Formula & Symmetry & System & Functional & Remark & Result \\
\hline
Cl on O's site in amorphous In-Ga oxide (In:Ga = 1:1) & - & Fermi level at the conduction band minimum, against ½Cl2 and ½O2 & r²SCAN & a learned potential made the glass; not checked against measurements; some of its traps are shallow in r2SCAN, and may ionise in a larger cell & SD of E_form over sites (charge state -1) 0.51 eV \\
an isolated pair of neutral Br and Ir atoms & - & lowest electronic state found & scalar-relativistic r²SCAN & - & energy gap between the two lowest electronic configurations found at 0.35 Å 0.36 eV; energy gap between the two lowest electronic configurations found at 1 Å 0.43 eV; energy gap between the two lowest electronic configurations found at 1.1 Å 0.92 eV; energy gap between the two lowest electronic configurations found at 1.2 Å 0.93 eV; energy gap between the two lowest electronic configurations found at 1.3 Å 0.94 eV; energy gap between the two lowest electronic configurations found at 1.4 Å 0.97 eV \\
gas-phase dissociation MnMe(CO)4 → Mn(CO)4 + CH3 & - & - & ωB97M-V//ωB97X-D3(BJ) & not checked against measurements; a ground state's spin is unsure & BDE at 0 K 2.34 eV \\
bare (110)-oriented molybdenum surface & - & ordered monolayer of the amine C10H6F17N (R-NH2 → RNH2*, R = 1H,1H,2H,2H-perfluorodecyl), 2.38 molecules/nm², 1 per cell & r²SCAN+rVV10 on rev-vdW-DF2 geometries & this kind of calculation missed its lab check; such changes were mostly too negative & overlayer-induced change in work function ΔW -1.16 eV \\
In-Ga-O in the amorphous phase (In:Ga at. ratio 1:2) & - & O atom (bonded to 2 In and 2 Ga; 3.70 Å from the defect) at an O vacancy (charge +2; the missing O was bonded to 1 In and 2 Ga; nearest metals Ga at 2.1 Å, In at 2.1 Å, Ga at 2.2 Å, Ga at 2.6 Å and Ga at 3.4 Å) & HSE06 on r²SCAN geometries & such values missed their lab check; a learned potential made the glass; includes a lasting rearrangement of the glass; the sign means little, as η is near 1 & ¹⁷O quadrupolar coupling constant C_Q -1.55 MHz \\
B substituting for Si at the coincidence interface of B20 CoSi(001) with Ti-terminated TiN(111) & - & substituting on the most compressed Si site, one solute atom per 1.15 nm², matched at 6:15 surface cells, rotated by 0°, TiN strained by 1.5% and -2.4% & r²SCAN & not checked against measurements; an idealized interface, with no sites tried inside the TiN; the host has moments that may be an artifact; the interface was relaxed in a higher electronic state & solute segregation energy, referenced to a substitutional site in bulk CoSi (negative values favour segregation) -0.46 eV \\
molybdenum disilicide & I4/mmm, tetragonal & free-standing wire, 0.47 nm across and running along [110],, wire stoichiometry Mo₂Si₄, 6 atoms in the 1D unit cell, temperature 300 K, axial current flow & RPBE on rescaled r²SCAN geometries & not checked against measurements; partly reconstructed from the ideal cut; functionals differ widely on its moments; its moments gain little, and may vanish with more k-points; very sensitive to the Fermi level & ballistic conductance at E − EF = -0.2 eV 2.95 G₀; ballistic conductance at E − EF = -0.1 eV 2.81 G₀; ballistic conductance at E − EF = +0.1 eV 1.13 G₀; ballistic conductance at E − EF = +0.2 eV 1.25 G₀ \\
the gas-phase dissociative electron attachment e⁻ + SiMe2(OEt) → SiMe2 + OEt⁻ & - & - & CCSD(T)//ωB97X-D3(BJ) & not checked against measurements & thermodynamic threshold (T = 0 K) 2.12 eV \\
monoclinic HfO₂ (P21/c) & - & on a (011) polar-phase template at +1% epitaxial strain, each phase in its own minimum-energy orientation & r²SCAN & not checked against measurements & minimum pseudocubic lattice parameter 5.001 Å; middle pseudocubic lattice parameter 5.220 Å; longest pseudocubic lattice parameter 5.299 Å \\
amorphous form of InGaZnO₄ & - & O atom (bonded to 3 In and 1 Zn; 3.43 Å from the defect) at an O vacancy (charge 0; the missing O was bonded to 1 In and 3 Zn; nearest metals In at 1.5 Å, Zn at 2.0 Å, Zn at 2.1 Å, Zn at 2.2 Å and Ga at 3.9 Å) & HSE06 on r²SCAN geometries & such values missed their lab check; a learned potential made the glass; the sign means little, as η is near 1 & ¹⁷O quadrupolar coupling constant C_Q 2.44 MHz \\
neutral Nb atom interacting with a neutral Ba atom in vacuum & - & lowest state found, E(AB) − E(A) − E(B) & scalar-relativistic LDA & not checked against measurements & interatomic potential at 2.4 Å -1.882 eV; interatomic potential at 2.6 Å -2.215 eV \\
HfF₄ in amorphous form & - & ligand transfer F* + AlCl(CH3)2 → Cl* + AlF(CH3)2, which hands Cl to a top Hf atom (originally bonded to 6 F), 1.39 nm^2 surface supercell & HSE06-D3(BJ)//r²SCAN+rVV10 & not checked against measurements; one site of one small amorphous model & ΔE (separated reactants → separated products) -0.04 eV; energy of the adsorbed products relative to the separated reactants, before desorption -1.48 eV; energy of the desorbed gaseous product relative to its adsorbed state 1.44 eV \\